DFT results

At the MS1 level, AgLi₃Sr₂Ba₂As₄ [Imm2] shows a hole conductivity effective mass (directional harmonic mean) of 0.496 m_e.
At the r²SCAN-L level, Ga₂In₂N₃As [Pm] shows a density of states N(E) averaged over approximately EF ± 0.4 eV of 0.109 states/eV per atom.